Simulation summary

formula	case	theory	remark	core-level Rh 3d5/2 binding energy (from the Fermi level, calibrated to one measured line) [eV]	core-level Rh 3d5/2 binding-energy shift (relative to the substrate's own line) [eV]
adsorbate-free Rh(111)	surface Rh atom (bonded to 9 Rh, and to Ta of the adsorbate; level with the adsorbate-free surface's top heavy atom) beside intact adsorbed TaF5, coverage 1.01 × 10¹⁴ cm⁻²	RPBE ΔSCF on r2SCAN+rVV10 geometries	its lab check passed, but had no case like this	306.82	-0.40